{"formula": "monoclinic ordered SrIn₀.₅Al₁.₅", "sg": "Cm, no. 8", "xc": "r2SCAN", "mean formation energy of a set of vacancies [eV]": 1.18}
{"formula": "trigonal Bi₂LaLi₂Na", "sg": "P3̄m1, no. 164", "xc": "r2SCAN+rVV10", "incompressibility [GPa]": 38}